{"formula": "ordered BaSe0.25Te0.75", "sg": "Pmmm, orthorhombic", "case": "(001) in-plane biaxial strain of -1.6%", "xc": "PBEsol", "strain-induced change in total energy [meV atom⁻¹]": 4.184, "average in-plane stress (tensile positive) [GPa]": -1.068}
{"formula": "AlB2P3", "sg": "P3m1, trigonal", "case": "uniaxial strain ε = +1.5% along [0001]", "xc": "HSE06", "lattice parameter a [Å]": 3.385, "lattice parameter c [Å]": 8.722, "ρ_calc [g/cm3]": 2.715, "average nearest-neighbor distance ⟨dNN⟩ [Å]": 2.037, "shortest Al–neighbor distance in the first coordination shell [Å]": 2.234, "longest Al bond length in the first coordination shell [Å]": 2.408}
{"formula": "HfZrGe2O8", "sg": "I-4m2", "case": "+3% biaxial strain in the (100) plane, other dimensions held", "xc": "r²SCAN", "remark": "without LO-TO splitting", "highest Γ-point phonon frequency [cm^-1]": 847}
{"formula": "TiWCN", "sg": "Amm2, orthorhombic", "xc": "r²SCAN", "V/N [A^3/atom]": 10.2}
{"formula": "Cu4MnSe4", "sg": "I-42m", "case": "at 16 GPa", "xc": "PBEsol", "V/N [A^3/atom]": 16.0}
{"formula": "Sc2SiGeO7", "sg": "Cm, monoclinic", "case": "(001) in-plane biaxial strain of -1.5%", "xc": "HSE06+BSE", "lowest direct exciton binding energy [eV]": 1.118, "spectral position of the lowest-energy bright exciton [eV]": 5.578, "BSE refractive index at 589 nm": 1.911}
{"formula": "Sr5CaAs4P2", "sg": "Amm2, orthorhombic", "xc": "TM", "enthalpy of mixing ΔH_mix from the P-62m end members Ca3As2P and Sr3As2P [meV atom⁻¹]": 5.730}
{"formula": "MoIr", "sg": "P4/mmm", "xc": "HSEsol", "lowest ω_opt(Γ) (< 0 if imaginary) [cm^-1]": 146.8}
{"formula": "Be3HgS4", "sg": "P-43m", "xc": "PBEsol", "bulk modulus B0 [GPa]": 86}
{"formula": "BiInS3", "sg": "P21/m, monoclinic", "xc": "r²SCAN", "static k value": 37.0}
{"formula": "MgBi4O8", "sg": "P-1, triclinic", "case": "(001) in-plane biaxial strain of -2%", "xc": "HSE06", "V/N [A^3/atom]": 14.9}
{"formula": "Nb2Cu", "sg": "I4/mcm, tetragonal", "xc": "SevenNet-0 (machine-learned potential)", "V/N [A^3/atom]": 16.2}